Relaxed structures from a DFT study of these cases:
- a P vacancy with added H near the interface of pseudomorphic In0.5Ga0.5As on InP(001)
- a P vacancy near the interface of pseudomorphic In0.5Ga0.5As on InP(001)

They can include metastable forms and reference structures, such as a clean host or a free molecule. Learned potentials proposed many of the starting structures, and made any amorphous part.

A periodic cell (As56Ga24HIn72P40, net moment 1 μB), relaxed in r2SCAN:
193
Lattice="11.8138 0 0 0 11.8138 0 0 0 35.5036" pbc="T T T"
As 4.36 1.559 0.783
As 10.274 1.559 0.776
As 1.521 4.322 0.784
As 7.43 4.327 0.776
As 4.365 7.466 0.776
As 10.259 7.464 0.787
As 1.522 10.236 0.777
As 7.426 10.221 0.788
Ga 8.855 2.946 2.248
In 5.901 5.9 2.214
In 11.806 5.9 2.215
Ga 2.946 8.854 2.248
In 5.9 11.806 2.215
In 11.809 11.809 2.216
Ga 2.945 2.944 2.256
Ga 8.847 8.846 2.262
As 1.596 1.452 3.699
As 7.504 1.453 3.692
As 4.299 4.442 3.694
As 10.204 4.441 3.693
As 1.597 7.361 3.692
As 7.499 7.355 3.702
As 4.298 10.348 3.693
As 10.205 10.348 3.693
In 5.905 2.951 5.141
In 11.81 2.952 5.143
In 5.901 8.858 5.145
In 11.811 8.858 5.141
Ga 2.951 5.904 5.169
Ga 8.857 5.901 5.173
Ga 2.951 11.809 5.171
Ga 8.858 11.811 5.169
As 4.317 1.475 6.618
As 10.223 1.475 6.618
As 1.587 4.428 6.618
As 7.493 4.426 6.62
As 4.315 7.382 6.619
As 10.224 7.382 6.618
As 1.586 10.333 6.619
As 7.494 10.335 6.618
In 0.002 0.002 8.091
In 5.909 0.002 8.091
Ga 2.955 2.954 8.073
Ga 8.862 2.954 8.074
In 0.002 5.909 8.091
In 5.909 5.909 8.091
Ga 2.955 8.861 8.074
Ga 8.862 8.861 8.073
As 1.599 1.487 9.544
As 7.506 1.488 9.543
As 4.313 4.425 9.543
As 10.22 4.425 9.543
As 1.6 7.394 9.543
As 7.506 7.394 9.544
As 4.313 10.331 9.543
As 10.22 10.332 9.543
Ga 2.96 0.005 10.998
Ga 8.867 0.007 10.996
In 0.006 2.96 11.017
In 5.914 2.961 11.017
Ga 2.96 5.913 10.997
Ga 8.867 5.912 10.997
In 0.008 8.868 11.015
In 5.913 8.867 11.017
As 4.327 1.467 12.467
As 10.232 1.467 12.469
As 1.596 4.455 12.468
As 7.503 4.454 12.47
As 4.325 7.374 12.469
As 10.235 7.374 12.466
As 1.597 10.36 12.47
As 7.503 10.364 12.466
Ga 2.964 2.963 13.897
Ga 8.871 2.964 13.903
Ga 2.965 8.87 13.903
Ga 8.874 8.874 13.893
In 0.01 0.011 13.966
In 5.918 0.011 13.966
In 0.011 5.918 13.965
In 5.918 5.918 13.966
As 1.615 1.523 15.389
As 7.52 1.522 15.396
As 4.315 4.405 15.392
As 10.223 4.409 15.394
As 1.614 7.428 15.396
As 7.526 7.435 15.383
As 4.318 10.315 15.394
As 10.223 10.314 15.393
Ga 2.967 0.017 16.815
Ga 8.876 0.014 16.82
Ga 2.968 5.917 16.819
Ga 8.875 5.931 16.811
In 0.018 2.968 16.892
In 5.919 2.968 16.897
In 0.014 8.875 16.897
In 5.931 8.877 16.889
As 4.375 1.389 18.311
As 10.289 1.392 18.306
As 1.559 4.543 18.312
As 7.46 4.564 18.295
As 4.395 7.291 18.296
As 10.287 7.297 18.313
As 1.56 10.457 18.305
As 7.466 10.456 18.314
In 8.879 2.993 19.837
In 2.993 8.878 19.839
In 0.022 0.021 19.913
In 5.922 0.02 19.918
In 2.969 2.969 19.873
In 0.02 5.923 19.918
In 5.922 5.921 19.922
In 8.882 8.881 19.869
P 7.385 1.56 21.332
P 1.526 7.418 21.337
P 1.486 1.516 21.376
P 4.452 4.423 21.378
P 10.357 4.423 21.365
P 7.395 7.425 21.37
P 4.455 10.325 21.365
P 10.368 10.338 21.366
In 2.976 0.011 22.828
In 8.879 0.073 22.773
In 2.971 5.925 22.835
In 8.88 5.929 22.826
In 0.069 8.88 22.822
In 0.013 2.976 22.87
In 5.924 2.972 22.877
In 5.932 8.879 22.87
P 4.438 1.48 24.331
P 10.346 1.49 24.327
P 1.495 4.452 24.332
P 7.406 4.461 24.338
P 4.447 7.392 24.338
P 10.422 7.382 24.26
P 1.506 10.36 24.329
P 7.398 10.441 24.255
In 9.024 9.029 25.607
In 0.025 0.025 25.805
In 5.924 0.018 25.813
In 2.923 2.922 25.804
In 8.869 2.963 25.815
In 5.811 5.811 25.808
In 0.018 5.923 25.814
In 2.964 8.868 25.816
H 7.881 7.889 26.764
P 1.473 1.473 27.312
P 7.388 1.49 27.296
P 4.367 4.364 27.312
P 10.345 4.441 27.294
P 1.489 7.388 27.297
P 4.445 10.343 27.293
P 10.382 10.379 27.294
P 7.036 7.034 27.671
In 5.893 2.934 28.789
In 11.803 2.945 28.782
In 2.935 5.891 28.79
In 0 8.856 28.765
In 2.947 11.801 28.782
In 8.857 11.812 28.766
In 8.881 5.791 28.896
In 5.793 8.878 28.894
P 4.414 1.465 30.267
P 10.319 1.474 30.261
P 7.367 4.343 30.331
P 1.464 4.41 30.267
P 4.346 7.368 30.331
P 10.33 7.388 30.257
P 1.472 10.315 30.261
P 7.387 10.326 30.256
In 5.891 5.89 31.734
In 11.799 5.896 31.729
In 5.897 11.798 31.728
In 11.804 11.803 31.713
In 2.941 2.94 31.762
In 8.848 2.891 31.81
In 2.892 8.847 31.81
In 8.85 8.85 31.76
P 1.459 1.44 33.217
P 4.419 4.436 33.228
P 10.329 4.436 33.222
P 7.368 7.35 33.216
P 4.419 10.346 33.222
P 10.333 10.351 33.216
P 7.357 1.41 33.257
P 1.429 7.338 33.257
In 5.892 2.94 34.683
In 11.807 2.943 34.674
In 2.94 5.891 34.737
In 8.85 5.895 34.725
In 5.895 8.849 34.672
In 11.783 8.855 34.692
In 2.944 11.806 34.727
In 8.854 11.783 34.746

A periodic cell (As56Ga24HIn72P40, net moment 1 μB), relaxed in r2SCAN:
193
Lattice="11.8138 0 0 0 11.8138 0 0 0 35.5036" pbc="T T T"
As 4.383 1.557 0.779
As 10.297 1.555 0.783
As 1.549 4.321 0.783
As 7.455 4.323 0.779
As 4.401 7.47 0.795
As 10.295 7.463 0.779
As 1.548 10.234 0.779
As 7.449 10.217 0.794
In 0.014 5.893 2.215
In 5.93 5.893 2.224
In 0.016 11.802 2.22
In 5.917 11.803 2.216
Ga 2.965 2.938 2.256
Ga 8.876 2.941 2.252
Ga 8.872 8.838 2.26
Ga 2.967 8.852 2.255
As 1.613 1.449 3.702
As 7.519 1.45 3.694
As 4.316 4.438 3.695
As 10.223 4.439 3.697
As 1.613 7.357 3.694
As 7.523 7.351 3.708
As 4.314 10.348 3.7
As 10.222 10.344 3.695
In 0.009 2.945 5.146
In 5.917 2.944 5.144
In 0.01 8.851 5.144
In 5.916 8.852 5.146
Ga 2.963 5.899 5.17
Ga 8.874 5.895 5.178
Ga 2.963 11.806 5.176
Ga 8.87 11.805 5.17
As 4.326 1.473 6.623
As 10.231 1.472 6.621
As 1.595 4.425 6.621
As 7.502 4.422 6.623
As 4.324 7.379 6.622
As 10.233 7.379 6.624
As 1.594 10.33 6.622
As 7.502 10.331 6.621
Ga 8.865 2.948 8.077
Ga 2.959 2.95 8.076
In 0.006 5.902 8.095
In 5.912 5.902 8.093
Ga 2.958 8.856 8.076
Ga 8.866 8.857 8.076
In 0.005 11.809 8.093
In 5.913 11.809 8.094
As 1.598 1.484 9.546
As 7.505 1.483 9.547
As 4.312 4.422 9.547
As 10.218 4.421 9.547
As 1.598 7.391 9.547
As 7.505 7.39 9.546
As 4.312 10.328 9.547
As 10.219 10.328 9.547
Ga 2.954 0 11
Ga 8.86 0.001 10.999
In 0 2.952 11.019
In 5.907 2.953 11.02
Ga 2.953 5.907 10.999
Ga 8.861 5.907 11.001
In 0 8.859 11.02
In 5.907 8.859 11.019
As 4.315 1.463 12.473
As 10.221 1.463 12.472
As 7.492 4.45 12.472
As 1.585 4.451 12.47
As 4.313 7.371 12.471
As 10.221 7.371 12.473
As 1.585 10.356 12.472
As 7.492 10.359 12.47
Ga 2.949 2.959 13.902
Ga 8.856 2.958 13.904
Ga 2.949 8.864 13.904
Ga 8.855 8.868 13.901
In 5.904 0.004 13.969
In 11.808 0.003 13.967
In 5.899 5.91 13.966
In 11.81 5.91 13.968
As 1.593 1.519 15.391
As 7.502 1.518 15.398
As 4.295 4.404 15.397
As 10.203 4.404 15.396
As 1.594 7.424 15.398
As 7.496 7.43 15.389
As 4.297 10.31 15.396
As 10.202 10.312 15.397
Ga 2.943 0.01 16.815
Ga 8.852 0.009 16.825
Ga 2.943 5.914 16.825
Ga 8.845 5.922 16.808
In 5.898 2.962 16.898
In 11.806 2.959 16.896
In 5.897 8.869 16.9
In 11.803 8.868 16.897
As 4.348 1.387 18.306
As 10.261 1.387 18.315
As 1.529 4.54 18.314
As 7.434 4.556 18.301
As 4.351 7.294 18.315
As 10.246 7.295 18.302
As 1.529 10.455 18.305
As 7.437 10.45 18.315
In 5.889 0.017 19.913
In 11.805 0.011 19.92
In 2.941 2.961 19.869
In 8.851 2.986 19.851
In 5.893 5.919 19.922
In 11.78 5.913 19.903
In 2.935 8.877 19.861
In 8.847 8.873 19.871
P 7.354 1.547 21.338
P 1.423 7.429 21.339
P 1.454 1.515 21.376
P 4.419 4.419 21.369
P 10.329 4.419 21.379
P 7.364 7.419 21.376
P 4.415 10.334 21.363
P 10.329 10.33 21.368
In 2.937 0.015 22.834
In 8.849 0.063 22.78
In 2.89 5.917 22.781
In 8.845 5.921 22.838
In 5.895 2.972 22.872
In 11.801 2.966 22.884
In 5.885 8.88 22.86
In 11.794 8.871 22.872
P 4.41 1.49 24.325
P 10.314 1.48 24.331
P 7.383 4.447 24.342
P 1.47 4.455 24.331
P 4.341 7.399 24.256
P 10.321 7.381 24.342
P 1.46 10.357 24.325
P 7.365 10.429 24.254
In 5.786 5.898 25.704
In 8.868 8.983 25.701
In 5.893 0.021 25.803
In 11.8 0.009 25.814
In 2.943 2.967 25.813
In 8.853 2.954 25.831
In 11.81 5.913 25.832
In 2.931 8.873 25.803
P 7.043 7.725 26.946
P 1.481 1.47 27.282
P 7.382 1.467 27.297
P 4.439 4.43 27.297
P 10.397 4.37 27.3
P 1.483 7.382 27.297
P 10.338 10.331 27.296
P 4.38 10.388 27.27
H 7.922 6.844 27.775
In 2.935 0.018 28.779
In 0.038 2.915 28.79
In 5.92 2.944 28.782
In 2.958 5.901 28.781
In 0.007 8.846 28.781
In 5.813 8.955 28.795
In 8.866 11.809 28.782
In 9.045 5.717 28.979
P 4.437 1.472 30.257
P 10.346 1.463 30.266
P 7.398 4.338 30.335
P 1.505 4.407 30.264
P 4.442 7.376 30.256
P 10.41 7.383 30.332
P 1.494 10.316 30.256
P 7.404 10.311 30.257
In 5.93 5.894 31.73
In 0.014 11.791 31.724
In 5.923 11.801 31.721
In 2.977 2.94 31.766
In 8.878 2.884 31.817
In 0.067 5.888 31.771
In 2.965 8.844 31.761
In 8.874 8.838 31.773
P 1.485 1.439 33.215
P 4.455 4.441 33.225
P 10.365 4.432 33.224
P 7.392 7.346 33.228
P 4.449 10.346 33.213
P 10.356 10.343 33.225
P 7.384 1.4 33.261
P 1.52 7.35 33.258
In 0.02 2.935 34.68
In 5.921 2.937 34.679
In 8.882 5.887 34.729
In 0.017 8.846 34.679
In 5.917 8.851 34.675
In 2.968 11.8 34.724
In 2.992 5.89 34.754
In 8.879 11.776 34.755

A periodic cell (As56Ga24HIn72P40, net moment 1 μB), relaxed in r2SCAN:
193
Lattice="11.8138 0 0 0 11.8138 0 0 0 35.5036" pbc="T T T"
As 4.378 1.572 0.768
As 10.285 1.572 0.772
As 1.538 4.337 0.767
As 7.442 4.337 0.769
As 4.378 7.479 0.772
As 10.283 7.478 0.77
As 1.537 10.245 0.769
As 7.443 10.246 0.767
In 0.004 0 2.208
In 5.91 0.001 2.206
Ga 2.957 2.954 2.242
Ga 8.863 2.955 2.244
In 0.004 5.907 2.206
In 5.911 5.908 2.209
Ga 2.956 8.862 2.244
Ga 8.863 8.863 2.242
As 1.606 1.46 3.688
As 7.512 1.46 3.688
As 4.307 4.448 3.688
As 10.215 4.449 3.688
As 1.605 7.367 3.688
As 7.513 7.368 3.689
As 4.308 10.356 3.688
As 10.214 10.355 3.689
In 0.003 2.954 5.139
In 5.91 2.954 5.139
In 0.003 8.86 5.139
In 5.91 8.861 5.139
Ga 2.957 0.001 5.166
Ga 8.863 0.001 5.166
Ga 2.956 5.907 5.166
Ga 8.864 5.908 5.166
As 4.322 1.478 6.618
As 10.228 1.478 6.617
As 1.591 4.43 6.617
As 7.499 4.43 6.617
As 4.321 7.385 6.617
As 10.229 7.385 6.618
As 1.591 10.336 6.617
As 7.498 10.337 6.617
In 0.003 0 8.092
In 5.91 0 8.092
Ga 2.956 2.954 8.075
Ga 8.863 2.954 8.074
In 0.003 5.907 8.093
In 5.91 5.907 8.092
Ga 2.956 8.86 8.074
Ga 8.863 8.861 8.075
As 1.599 1.484 9.547
As 7.506 1.484 9.547
As 4.313 4.422 9.547
As 10.22 4.422 9.547
As 1.6 7.391 9.547
As 7.506 7.391 9.547
As 4.313 10.329 9.547
As 10.22 10.329 9.547
Ga 2.956 0 11.003
Ga 8.863 0 11.003
In 0.003 2.953 11.023
In 5.91 2.953 11.022
Ga 2.956 5.906 11.003
Ga 8.863 5.906 11.003
In 0.003 8.86 11.023
In 5.91 8.86 11.023
As 4.321 1.459 12.477
As 10.228 1.459 12.478
As 1.592 4.446 12.478
As 7.498 4.446 12.477
As 4.321 7.366 12.478
As 10.228 7.366 12.477
As 1.592 10.353 12.477
As 7.499 10.353 12.478
Ga 2.956 2.952 13.912
Ga 8.863 2.952 13.912
Ga 2.956 8.859 13.912
Ga 8.864 8.859 13.912
In 0.003 -0.001 13.976
In 5.91 -0.001 13.976
In 0.002 5.906 13.976
In 5.909 5.905 13.976
As 1.605 1.509 15.406
As 7.512 1.509 15.407
As 4.307 4.395 15.407
As 10.214 4.395 15.406
As 1.605 7.416 15.407
As 7.512 7.415 15.406
As 4.307 10.302 15.407
As 10.215 10.302 15.407
Ga 2.956 5.905 16.833
Ga 8.862 5.904 16.834
Ga 2.956 11.812 16.834
Ga 8.863 11.812 16.834
In 0.003 2.952 16.91
In 5.909 2.952 16.911
In 0.003 8.86 16.911
In 5.91 8.859 16.909
As 4.367 1.373 18.326
As 10.274 1.373 18.324
As 1.546 4.53 18.326
As 7.452 4.529 18.327
As 4.367 7.28 18.323
As 10.273 7.28 18.325
As 1.547 10.438 18.327
As 7.452 10.437 18.325
In 0.003 0 19.934
In 8.863 2.948 19.883
In 2.956 2.951 19.884
In 0.002 5.905 19.932
In 5.906 5.904 19.933
In 2.961 8.859 19.883
In 8.862 8.858 19.883
In 5.909 11.811 19.935
P 1.473 1.499 21.388
P 7.381 1.494 21.387
P 4.438 4.404 21.387
P 10.347 4.402 21.382
P 1.476 7.405 21.38
P 7.375 7.406 21.383
P 4.442 10.311 21.389
P 10.346 10.313 21.382
In 2.95 5.902 22.845
In 8.859 5.903 22.834
In 2.957 11.812 22.847
In 8.861 11.805 22.849
In 5.909 2.947 22.886
In 0.005 2.956 22.889
In 0.008 8.862 22.877
In 5.914 8.86 22.893
P 4.428 1.465 24.344
P 10.334 1.466 24.335
P 1.48 4.441 24.348
P 7.395 4.433 24.338
P 4.419 7.376 24.337
P 10.337 7.371 24.315
P 1.485 10.343 24.342
P 7.4 10.334 24.354
In 0.009 0.009 25.817
In 8.859 2.939 25.818
In 2.954 2.953 25.818
In 5.889 5.886 25.802
In 11.795 5.91 25.828
In 8.893 8.845 25.837
In 2.949 8.855 25.825
In 5.91 11.807 25.821
P 1.485 1.476 27.299
P 7.375 1.476 27.299
P 4.427 4.428 27.302
P 10.346 4.398 27.295
P 1.468 7.382 27.298
P 7.333 7.386 27.295
H 9.781 7.383 27.315
P 4.427 10.338 27.296
P 10.345 10.366 27.301
In 2.955 0 28.782
In 8.858 0.012 28.782
In 0.008 2.941 28.782
In 5.913 2.961 28.78
In 2.949 5.91 28.776
In 8.9 5.928 28.759
In 5.888 8.879 28.799
In 11.795 8.855 28.772
P 7.405 4.438 30.239
P 1.48 10.325 30.249
P 4.43 1.488 30.253
P 10.334 1.485 30.261
P 1.484 4.422 30.255
P 4.419 7.389 30.26
P 10.34 7.396 30.287
P 7.394 10.333 30.258
In 5.91 0.005 31.715
In 8.861 2.964 31.749
In 0.011 5.903 31.727
In 5.915 5.906 31.707
In 0.005 11.811 31.712
In 2.958 2.955 31.753
In 2.95 8.865 31.755
In 8.859 8.865 31.769
P 1.474 1.454 33.209
P 7.382 1.46 33.208
P 4.443 4.455 33.207
P 10.345 4.453 33.216
P 1.478 7.362 33.218
P 7.375 7.36 33.215
P 4.438 10.363 33.209
P 10.347 10.365 33.216
In 2.956 0.002 34.717
In 8.863 0.007 34.719
In 0.004 2.952 34.666
In 5.91 2.955 34.664
In 2.963 5.907 34.719
In 8.863 5.908 34.72
In 0.002 8.861 34.668
In 5.906 8.863 34.666

A periodic cell (As56Ga24HIn72P40, charge -1), relaxed in r2SCAN:
193
Lattice="11.8138 0 0 0 11.8138 0 0 0 35.5036" pbc="T T T"
As 4.358 1.587 0.777
As 10.268 1.586 0.779
As 1.518 4.347 0.78
As 7.428 4.357 0.784
As 4.362 7.495 0.776
As 10.258 7.492 0.785
As 1.518 10.257 0.777
As 7.422 10.255 0.776
In 5.892 0.014 2.205
In 11.802 0.014 2.208
Ga 2.939 2.965 2.248
Ga 8.849 2.97 2.247
In 5.893 5.927 2.21
In 11.798 5.92 2.207
Ga 2.94 8.875 2.244
Ga 8.839 8.873 2.25
As 1.589 1.469 3.699
As 7.497 1.47 3.693
As 4.292 4.462 3.694
As 10.2 4.462 3.699
As 1.59 7.377 3.693
As 7.494 7.379 3.704
As 4.292 10.369 3.696
As 10.198 10.368 3.694
In 5.895 2.966 5.138
In 11.802 2.965 5.142
In 5.892 8.875 5.143
In 11.802 8.872 5.138
Ga 2.942 0.011 5.17
Ga 8.849 0.012 5.168
Ga 2.942 5.918 5.168
Ga 8.848 5.919 5.172
As 4.31 1.489 6.623
As 10.215 1.488 6.623
As 1.579 4.438 6.624
As 7.485 4.437 6.624
As 4.307 7.395 6.624
As 10.217 7.396 6.624
As 1.578 10.344 6.623
As 7.486 10.346 6.624
In 5.898 0.01 8.094
In 11.805 0.009 8.094
Ga 2.945 2.963 8.078
Ga 8.851 2.962 8.078
In 5.898 5.917 8.094
In 11.805 5.916 8.094
Ga 2.944 8.869 8.078
Ga 8.852 8.87 8.078
As 1.59 1.491 9.551
As 7.497 1.49 9.552
As 4.304 4.43 9.552
As 10.211 4.429 9.551
As 1.59 7.397 9.552
As 7.497 7.398 9.551
As 4.304 10.336 9.551
As 10.211 10.337 9.552
Ga 2.948 0.006 11.006
Ga 8.854 0.006 11.007
In 5.901 2.96 11.024
In 11.808 2.96 11.026
Ga 2.947 5.913 11.007
Ga 8.855 5.913 11.005
In 5.901 8.867 11.026
In 11.808 8.867 11.024
As 4.315 1.464 12.478
As 10.221 1.464 12.48
As 7.492 4.449 12.477
As 1.585 4.451 12.481
As 4.314 7.371 12.481
As 10.223 7.371 12.477
As 1.585 10.358 12.479
As 7.492 10.358 12.481
Ga 2.952 2.957 13.914
Ga 8.856 2.957 13.915
Ga 2.95 8.865 13.915
Ga 8.86 8.863 13.912
In 5.903 0.005 13.98
In 11.81 0.003 13.979
In 5.904 5.908 13.977
In 11.811 5.912 13.98
As 1.601 1.512 15.403
As 7.507 1.513 15.409
As 4.305 4.396 15.408
As 10.209 4.399 15.406
As 1.601 7.421 15.409
As 7.513 7.414 15.4
As 4.303 10.306 15.406
As 10.212 10.303 15.407
Ga 2.951 0.003 16.837
Ga 8.86 -0.001 16.836
Ga 2.955 5.908 16.836
Ga 8.86 5.908 16.84
In 0 2.955 16.907
In 5.906 2.954 16.92
In 0 8.862 16.92
In 5.912 8.856 16.901
As 4.362 1.373 18.327
As 10.274 1.375 18.317
As 1.543 4.531 18.318
As 7.451 4.533 18.33
As 4.377 7.279 18.316
As 10.27 7.281 18.33
As 1.546 10.442 18.328
As 7.452 10.427 18.317
In -0.001 0.005 19.938
In 8.867 2.95 19.885
In 2.949 2.955 19.888
In 0.004 5.902 19.937
In 5.909 5.908 19.946
In 2.977 8.864 19.876
In 8.86 8.859 19.896
In 5.902 11.791 19.927
P 1.472 1.499 21.387
P 7.383 1.471 21.354
P 4.434 4.404 21.381
P 10.35 4.401 21.381
P 1.501 7.401 21.354
P 7.38 7.405 21.396
P 4.44 10.31 21.398
P 10.347 10.317 21.381
In 5.904 2.91 22.85
In 0.045 8.864 22.85
In 2.952 0.002 22.866
In 0.003 2.952 22.898
In 2.957 5.91 22.856
In 8.869 5.899 22.863
In 5.914 8.854 22.913
In 8.858 11.812 22.856
P 4.422 1.476 24.344
P 10.329 1.467 24.343
P 1.486 4.441 24.343
P 7.375 4.377 24.28
P 10.394 7.39 24.28
P 1.476 10.349 24.345
P 4.399 7.396 24.359
P 7.369 10.372 24.358
In 11.812 0.009 25.837
In 2.946 2.956 25.837
In 8.85 2.954 25.827
In 5.841 5.828 25.76
In 0 5.918 25.827
In 8.94 8.927 25.757
In 2.956 8.911 25.87
In 5.857 11.811 25.871
H 8.708 6.066 26.022
P 7.845 6.923 26.855
P 1.485 1.468 27.309
P 7.373 1.482 27.308
P 4.399 4.445 27.327
P 10.384 4.386 27.292
P 1.47 7.393 27.308
P 10.325 10.37 27.326
P 4.443 10.326 27.359
In 6.126 8.633 28.538
In 0.021 2.933 28.782
In 5.9 2.964 28.782
In 2.956 5.956 28.838
In 11.803 8.867 28.782
In 2.964 11.803 28.783
In 8.813 11.811 28.837
In 8.939 5.827 28.861
P 4.433 7.47 30.246
P 7.315 10.316 30.243
P 4.411 1.503 30.267
P 10.317 1.503 30.267
P 1.465 4.436 30.267
P 7.357 4.436 30.29
P 10.318 7.422 30.288
P 1.463 10.342 30.267
In 5.908 0.009 31.707
In 11.792 0.01 31.718
In 11.805 5.926 31.731
In 5.849 5.96 31.704
In 8.81 8.918 31.745
In 2.944 2.975 31.759
In 8.838 2.961 31.771
In 2.939 8.856 31.752
P 1.456 1.467 33.217
P 7.354 1.473 33.238
P 4.422 4.475 33.226
P 10.325 4.469 33.222
P 1.445 7.378 33.242
P 7.36 7.377 33.213
P 4.416 10.38 33.213
P 10.323 10.376 33.227
In 2.941 0.013 34.716
In 8.843 0.018 34.723
In 5.892 2.98 34.674
In 11.8 2.967 34.664
In 2.935 5.923 34.724
In 8.839 5.928 34.716
In 5.888 8.879 34.655
In 11.786 8.876 34.676

A periodic cell (As56Ga24HIn72P40, charge -1), relaxed in r2SCAN:
193
Lattice="11.8138 0 0 0 11.8138 0 0 0 35.5036" pbc="T T T"
As 4.387 1.558 0.777
As 10.297 1.561 0.777
As 1.544 4.32 0.776
As 7.462 4.324 0.786
As 4.388 7.468 0.78
As 10.292 7.459 0.785
As 1.548 10.229 0.778
As 7.451 10.229 0.78
Ga 2.965 2.941 2.244
In 0.012 5.889 2.211
In 5.921 5.896 2.207
Ga 8.871 8.846 2.248
Ga 2.967 8.851 2.248
In 0.013 11.801 2.205
In 5.917 11.802 2.209
Ga 8.88 2.942 2.25
As 1.613 1.447 3.696
As 7.521 1.447 3.695
As 4.315 4.439 3.694
As 10.225 4.437 3.704
As 1.613 7.354 3.695
As 7.519 7.354 3.699
As 4.316 10.346 3.699
As 10.222 10.346 3.694
In 0.013 2.941 5.144
In 5.917 2.944 5.138
In 0.01 8.85 5.138
In 5.917 8.85 5.142
Ga 2.964 5.897 5.169
Ga 8.87 5.897 5.173
Ga 2.963 11.805 5.171
Ga 8.87 11.804 5.169
As 4.327 1.472 6.623
As 10.233 1.47 6.624
As 1.598 4.421 6.624
As 7.502 4.42 6.624
As 4.326 7.378 6.624
As 10.234 7.379 6.624
As 1.596 10.327 6.623
As 7.504 10.328 6.623
Ga 2.962 2.947 8.079
Ga 8.867 2.946 8.078
In 0.008 5.899 8.094
In 5.914 5.9 8.095
Ga 2.96 8.853 8.078
Ga 8.868 8.854 8.078
In 0.007 11.806 8.095
In 5.914 11.807 8.094
As 1.601 1.48 9.551
As 7.508 1.478 9.552
As 4.315 4.418 9.552
As 10.223 4.418 9.552
As 1.602 7.386 9.552
As 7.508 7.387 9.551
As 4.316 10.325 9.552
As 10.222 10.325 9.552
In 0.005 2.949 11.026
In 5.911 2.949 11.024
Ga 2.958 5.902 11.007
Ga 8.864 5.903 11.006
In 0.004 8.856 11.024
In 5.911 8.856 11.026
Ga 2.958 11.81 11.006
Ga 8.865 11.809 11.007
As 4.321 1.458 12.479
As 10.227 1.458 12.481
As 1.591 4.444 12.481
As 7.496 4.445 12.477
As 4.321 7.364 12.481
As 10.227 7.366 12.478
As 1.591 10.351 12.478
As 7.498 10.351 12.48
Ga 2.956 2.951 13.915
Ga 8.859 2.953 13.912
Ga 2.954 8.859 13.914
Ga 8.864 8.858 13.915
In 5.909 -0.001 13.979
In 0.002 5.908 13.977
In 5.909 5.904 13.98
In 0.002 11.811 13.98
As 1.603 1.51 15.407
As 7.508 1.513 15.407
As 4.306 4.394 15.409
As 10.207 4.401 15.4
As 1.601 7.419 15.408
As 7.511 7.416 15.406
As 4.305 10.303 15.403
As 10.213 10.302 15.409
Ga 8.86 0.002 16.836
Ga 2.951 5.907 16.836
Ga 8.86 5.907 16.84
Ga 2.955 11.812 16.836
In 5.906 2.953 16.92
In 11.808 2.959 16.901
In 0 8.861 16.92
In 5.907 8.86 16.907
As 4.36 1.373 18.328
As 10.268 1.388 18.317
As 1.529 4.536 18.316
As 7.45 4.534 18.33
As 4.364 7.284 18.318
As 10.269 7.281 18.33
As 1.545 10.442 18.327
As 7.446 10.44 18.317
In 0.004 0.024 19.926
In 2.929 2.95 19.875
In 8.86 2.956 19.896
In 5.902 5.912 19.937
In 11.811 5.907 19.946
In 2.958 8.86 19.887
In 8.854 8.865 19.886
In 5.907 11.809 19.938
P 1.466 1.505 21.398
P 7.374 1.497 21.381
P 4.406 4.413 21.354
P 10.341 4.409 21.396
P 1.473 7.41 21.381
P 7.371 7.413 21.381
P 4.434 10.315 21.387
P 10.337 10.344 21.354
In 5.862 2.95 22.849
In 0.003 8.905 22.849
In 8.863 0.002 22.855
In 11.807 2.96 22.913
In 2.95 5.904 22.856
In 8.852 5.916 22.863
In 5.905 8.862 22.898
In 2.955 11.812 22.866
P 4.431 1.465 24.345
P 7.327 4.424 24.279
P 4.422 7.373 24.343
P 10.346 7.438 24.28
P 1.486 10.338 24.345
P 7.391 10.347 24.343
P 10.351 1.442 24.358
P 1.508 4.418 24.359
In 8.78 2.885 25.756
In 5.907 5.896 25.828
In 0.067 5.986 25.759
In 2.961 8.858 25.837
In 8.871 8.86 25.827
In 5.908 11.805 25.837
In 0.05 0.003 25.87
In 2.95 2.903 25.87
H 9.012 5.749 26.021
P 9.875 4.891 26.854
P 7.395 1.444 27.326
P 4.436 4.421 27.308
P 1.508 7.369 27.327
P 7.337 7.429 27.293
P 4.422 10.346 27.31
P 10.347 10.333 27.308
P 1.464 1.488 27.36
In 11.596 3.182 28.539
In 2.943 0.012 28.784
In 8.907 0.003 28.837
In 5.917 2.947 28.782
In 2.951 5.859 28.838
In 0.007 8.851 28.782
In 5.886 8.882 28.783
In 8.781 5.987 28.862
P 10.406 1.499 30.243
P 1.474 4.345 30.247
P 4.444 1.472 30.268
P 7.402 4.393 30.288
P 4.442 7.379 30.268
P 10.363 7.378 30.29
P 1.495 10.312 30.267
P 7.403 10.312 30.267
In 8.91 2.897 31.745
In 0.057 5.855 31.705
In 5.915 5.888 31.731
In 5.928 11.804 31.718
In 11.812 11.806 31.707
In 2.967 2.959 31.753
In 2.962 8.84 31.759
In 8.882 8.854 31.772
P 1.49 1.435 33.213
P 7.396 1.439 33.227
P 4.461 4.437 33.244
P 10.359 4.438 33.214
P 1.484 7.34 33.227
P 7.394 7.346 33.222
P 4.449 10.348 33.217
P 10.365 10.342 33.239
In 0.018 2.936 34.655
In 5.934 2.94 34.677
In 2.971 5.893 34.725
In 8.88 5.888 34.716
In 0.014 8.835 34.675
In 5.92 8.849 34.665
In 2.964 11.803 34.717
In 8.877 11.797 34.723
